DFT results

When V_O with added S near the a-HfO2/a-In2O3 interface (2.4 Å into the amorphous In2O3 from interface 1) is calculated with HSE (remark: one site in one model; this method missed its lab check), the A_iso(33S) of the atom with the highest spin population, q = +3 is 114.2 MHz.
When an N dangling bond (backed by two Si) with S in place of the N near the interface of SiO2 on Si3N4 (4.4 Å into the amorphous Si3N4 from interface 1) is calculated with HSE (remark: one site in one model; this method missed its lab check), the A_iso(33S) of the atom with the highest spin population, q = +1 is 27.8 MHz.
When a Si dangling bond (backed by two Si and one Ge, a centre of the Pb family) with added S near the interface of SiO2/Si0.75Ge0.25(001) interface with the Si0.75Ge0.25 strained to Si (0.9 Å into the Si0.75Ge0.25 from interface 1) is calculated with HSE (remark: one site in one model; this method missed its lab check), the A_iso(33S) of the atom with the highest spin population, q = 0 is 3.0 MHz.
We ran HSE on V_O with added S near the a-SiO2/a-InGaZnO4 interface (3.3 Å into the amorphous InGaZnO4 from interface 1) (remark: one site in one model; the passivant doesn't stay bonded at the defect; this method missed its lab check) and found that its A_iso(33S) of the atom with the highest spin population, q = +5 is 30.0 MHz.